Computed values

With rev-vdW-DF2, we obtain for a MoSSe homobilayer with atomic sequence S-Mo-Se-Se-Mo-S from the bottom, on the sliding pathway from AbA BcB to AbA CaC (compressed along the stacking direction at 4 GPa, stacking written bottom first, anions in caps) (remark: not checked against measurements; sensitive to the choice of valence shells) a sliding barrier ΔE of 39.47 meV per unit cell, an interlayer slip barrier per unit interface area of 4.375 meV/Å² and a maximum interlayer shear stress of 1180 MPa.

With r2SCAN+rVV10, we obtain for an antiparallel bilayer of GaSe-type AlS on HfS2 sliding from AbC AccA to AbC BaaB stacking (sites lettered from the bottom, anions in capitals, strained to a common lattice) (remark: not checked against measurements) a sliding barrier per unit cell out of AbC AccA stacking of 17.18 meV per unit cell, an interlayer sliding barrier per unit area leaving AbC AccA stacking of 1.539 meV/Å², an energy barrier to sliding out of AbC BaaB stacking of 6.98 meV per unit cell and a peak interlayer shear stress out of AbC AccA stacking of 332 MPa.

Calculations on a 0°-aligned WS2 bilayer undergoing interlayer slip from AbA-BcB to AbA-CaC stacking (compressed along the stacking direction at 4 GPa, stacking written bottom first, anions in caps) with rev-vdW-DF2 (remark: not checked against measurements; this method probably binds layers somewhat too strongly) yield a sliding barrier ΔE of 38.14 meV per unit cell and an interlayer slip barrier per unit interface area of 4.382 meV/Å².